Tc on Ga's site in wurtzite GaN (P63mc) (charge +2, spin 1, about C3v symmetry, nucleus: Ga with 4 N at 1.93 to 2.03 Å, 3.26 Å from the atom with the most spin, mean of 3 alike) was studied in PBEsol on HSE06 geometries (remark: the isotropic part lacks core polarization), where its Fermi contact term for ⁶⁹Ga equals 26.8 MHz and its Ga-69 dipolar hyperfine constant A_dip (A∥ = A_iso + 2A_dip) equals 3.38 MHz.